Task: estimate the TASK result for an interstitial H atom near the interface of a SiO2 layer on Si(001) (1.2 Å into the Si from interface 1, bonded to 2 Si at charge +1, bonded to 1 Si at charge -1) (remark: one site in one model; the same calculation in HSE06 missed its lab check).
Answer: effective Hubbard correlation energy U of the defect at charge 0 -0.13 eV

Q: What does hybrid DFT (HSE06) give for interstitial Si near the interface of HfO2/SiO2 on Si(001) (2.6 Å into the amorphous SiO2 from interface 1, the upper (001) face of Si against SiO2, bonded to 2 O at charge +2, bonded to 1 O + 2 Si at charge -2) (remark: one site in one model; includes a wider rearrangement of the stack; the defect moves or rebonds away from this site; not converged with the cell's size; this method missed its lab check)?
A: The effective Hubbard correlation energy U of the defect at charge -1 is 0.01 eV.

Q: What does TASK give for the Al_Si substitutional defect near the SiO2/Al0.25Ga0.75N interface, polar-face model (1.9 Å into the amorphous SiO2 from interface 2, the N face, (000-1), of Al0.25Ga0.75N against SiO2, at a site bonded to 1 N + 3 O) (remark: one site in one model; includes a wider rearrangement of the stack; involves a charge at which the stack's own anions bond to each other; the same calculation in HSE06 missed its lab check)?
A: The effective Hubbard correlation energy U of the defect at charge 0 is 0.83 eV.

Q: What does DD-PBE0 give for N on O's site in amorphous Ga-Zn oxide (Ga:Zn = 5:1) (at an O site originally bonded to Ga at 1.81 Å, Ga at 1.92 Å, Zn at 2.02 Å) (remark: a learned potential made the glass; not checked against measurements, and a related check on crystals missed; a single hole may be bound too weakly; one site in one model)?
A: The correlation energy U including structural relaxation is 0.07 eV.

Task: estimate the hybrid DFT (HSE06) result for Zn on Hf's site near the interface of amorphous HfO2 on amorphous InGaZnO4 (0.5 Å into the amorphous HfO2 from interface 2, at a site bonded to 8 O) (remark: one site in one model; involves a charge at which the stack's own anions bond to each other; not converged with the cell's size; this method missed its lab check).
Answer: effective Hubbard correlation energy U of the defect at charge -1 -0.11 eV

Q: What does HISS give for O_i point defect near the interface of a-HfO2 on a-In2O3 (1.1 Å into the amorphous In2O3 from interface 2, bonded to 2 In + 1 O at charge +2, bonded to 1 Hf + 3 In at charge -2) (remark: one site in one model; includes a wider rearrangement of the stack; the defect moves or rebonds away from this site; not converged with the cell's size; the same calculation in HSE06 missed its lab check)?
A: The effective Hubbard correlation energy U of the defect at charge -1 is -1.31 eV.

Task: estimate the HISS result for In on Al's site near the interface of Al2O3 on As-terminated In0.5Ga0.5As(001) (0.2 Å into the amorphous Al2O3 from interface 1, the upper As-terminated (001) face of In0.5Ga0.5As against Al2O3, at a site bonded to 1 As + 4 O) (remark: one site in one model; includes a wider rearrangement of the stack; not converged with the cell's size; the same calculation in HSE06 missed its lab check).
Answer: effective Hubbard correlation energy U of the defect at charge -1 0.21 eV

Task: estimate the hybrid DFT (HSE06) result for an interstitial H atom near the interface of a Si2N2O layer on Si(001) (0.1 Å into the amorphous Si2N2O from interface 2, bonded to 1 N at charge +1, bonded to 1 Si at charge -1) (remark: one site in one model; its depth differs with its charge; this method missed its lab check).
Answer: effective Hubbard correlation energy U of the defect at charge 0 -1.01 eV

Task: estimate the HISS result for C interstitial (C_i) near the interface, nitrided SiO2 on 4H-SiC polar faces (1.2 Å into the amorphous SiO2 from interface 1, the Si face, (0001), of 4H-SiC against nitrided SiO2, bonded to 1 C + 1 H at charge +2, bonded to 1 C + 1 H + 2 Si at charge -2) (remark: one site in one model; the defect moves or rebonds away from this site; not converged with the cell's size; the same calculation in HSE06 missed its lab check).
Answer: effective Hubbard correlation energy U of the defect at charge +1 0.47 eV

Q: What does HISS give for N on O's site near the interface of amorphous SiO2 on amorphous InGaZnO4 (2.5 Å into the amorphous InGaZnO4 from interface 1, at a site bonded to 1 Ga + 1 In + 1 Zn) (remark: one site in one model; a nearby site is lower; a lower state of another sort isn't counted; includes a wider rearrangement of the stack; not converged with the cell's size; an unsure charge correction; the same calculation in HSE06 missed its lab check)?
A: The effective Hubbard correlation energy U of the defect at charge +3 is -0.86 eV.

Task: estimate the DFT (r2SCAN) result for interstitial O near the interface of HfO2 on GaN(0001) (3.3 Å into the GaN from interface 1, the Ga face, (0001), of GaN against HfO2, bonded to 4 Ga at charge +2, bonded to 2 Ga + 1 N at charge 0) (remark: one site in one model; includes a wider rearrangement of the stack; the defect moves or rebonds away from this site; the same calculation in HSE06 missed its lab check).
Answer: effective Hubbard correlation energy U of the defect at charge +1 0.03 eV

Task: estimate the r2SCAN+rVV10 result for an O vacancy near the interface of amorphous Al2O3 on monolayer MoS2 (1.5 Å into the amorphous Al2O3 from interface 1, at a site bonded to 3 Al) (remark: one site in one model; includes a wider rearrangement of the stack; not converged with the cell's size; a charge may be bound only by the small cell; a lower structure may be missing; the same calculation in HSE06 missed its lab check).
Answer: effective Hubbard correlation energy U of the defect at charge +1 -1.23 eV

Task: estimate the TASK result for Si_Al point defect close to the interface of amorphous Al2O3 on amorphous SiO2 (1.7 Å into the amorphous Al2O3 from interface 2, at a site bonded to 4 O) (remark: one site in one model; includes a wider rearrangement of the stack; not converged with the cell's size; an unsure charge correction; the same calculation in HSE06 missed its lab check).
Answer: effective Hubbard correlation energy U of the defect at charge 0 -2.16 eV

Q: What does TASK give for N_i point defect near the interface of a-Al2O3 on a-InGa3Zn2O8 (0.7 Å into the amorphous InGa3Zn2O8 from interface 2, bonded to 1 In + 2 O at charge +3, bonded to 1 Ga + 1 O + 2 Zn at charge -1) (remark: one site in one model; includes a wider rearrangement of the stack; not converged with the cell's size; the same calculation in HSE06 missed its lab check)?
A: The effective Hubbard correlation energy U of the defect at charge +2 is 0.50 eV.

Task: estimate the hybrid DFT (HSE06) result for an O vacancy near the interface of SiO2 on GaN(1-100) (5.4 Å into the amorphous SiO2 from interface 1, at a site bonded to 2 Si) (remark: one site in one model; this method missed its lab check).
Answer: effective Hubbard correlation energy U of the defect at charge +1 -1.51 eV

Task: estimate the hybrid DFT (HSE06) result for As_Ga near the Al2O3/GaAs(001) interface with As termination of the GaAs (5.2 Å into the GaAs from interface 2, the lower As-terminated (001) face of GaAs against Al2O3, at a site bonded to 4 As) (remark: one site in one model; this method missed its lab check).
Answer: effective Hubbard correlation energy U of the defect at charge +1 0.31 eV

Task: estimate the DFT (r2SCAN) result for interstitial O in amorphous In-Ga-O with an In/Ga atomic ratio of 3/1 (at a site where it rests at charge 0 as a peroxide ion, with O bonded to In at 2.09 Å, In at 2.23 Å, and O bonded to In at 2.20 Å, In at 2.22 Å) (remark: a learned potential made the glass; not checked against measurements, and a related check on crystals missed; a single hole may be bound too weakly; one site in one model).
Answer: correlation energy U including structural relaxation -0.56 eV

Task: estimate the TASK result for oxygen at an interstitial site near the junction of orthorhombic-phase HfO2(100) and amorphous SiO2 (4.8 Å into the amorphous SiO2 from interface 1, bonded to 2 Si at charge 0, bonded to 2 Si at charge -2) (remark: one site in one model; the defect moves or rebonds away from this site; its depth differs with its charge; the same calculation in HSE06 missed its lab check).
Answer: effective Hubbard correlation energy U of the defect at charge -1 -0.44 eV

Q: What does HISS give for a vacant O site near the interface of amorphous Al2O3 on bixbyite-phase In2O3(001) (4.0 Å into the amorphous Al2O3 from interface 1, at a site bonded to 3 Al) (remark: one site in one model; includes a wider rearrangement of the stack; not converged with the cell's size; a lower structure may be missing; the same calculation in HSE06 missed its lab check)?
A: The effective Hubbard correlation energy U of the defect at charge +1 is -1.12 eV.

Q: What does DFT (r2SCAN) give for a Si vacancy near the interface of a pseudomorphically strained Si layer on Si0.75Ge0.25(001) (7.4 Å into the Si from interface 1, at a site bonded to 4 Si) (remark: one site in one model; the same calculation in HSE06 missed its lab check)?
A: The effective Hubbard correlation energy U of the defect at charge +1 is 0.11 eV, the effective Hubbard correlation energy U of the defect at charge 0 is 0.46 eV and the effective Hubbard correlation energy U of the defect at charge -1 is 0.23 eV.

Task: estimate the hybrid DFT (HSE06) result for an O vacancy near the interface of SiO2 on relaxed Si0.25Ge0.75(001) (3.1 Å into the amorphous SiO2 from interface 1, at a site bonded to 2 Si) (remark: one site in one model; not converged with the cell's size; this method missed its lab check).
Answer: effective Hubbard correlation energy U of the defect at charge +1 -1.95 eV

Task: estimate the TASK result for P_In near the interface of Al2O3 on InP(001) with In termination (3.0 Å into the InP from interface 1, the upper cation-terminated (001) face of InP against Al2O3, at a site bonded to 4 P) (remark: one site in one model; includes a wider rearrangement of the stack; not converged with the cell's size; the same calculation in HSE06 missed its lab check).
Answer: effective Hubbard correlation energy U of the defect at charge +1 -0.25 eV

Q: What does hybrid DFT (HSE06) give for O interstitial in amorphous In-Ga-Zn-O (In:Ga:Zn = 2:1:3) (at a site where it rests at charge 0 as a peroxide ion, with O bonded to Zn at 1.98 Å, Zn at 2.06 Å, Zn at 2.07 Å, and O bonded to Zn at 1.92 Å, In at 2.20 Å) (remark: a learned potential made the glass; not checked against measurements, and a related check on crystals missed; a single hole may be bound too weakly; one site in one model)?
A: The correlation energy U including structural relaxation is -0.77 eV.

Q: What does TASK give for substitutional Ge on the Si site near the Si3N4 surface covered with SiO2 (0.9 Å into the amorphous SiO2 from interface 2, at a site bonded to 1 N + 3 O) (remark: one site in one model; the same calculation in HSE06 missed its lab check)?
A: The effective Hubbard correlation energy U of the defect at charge -1 is 0.04 eV.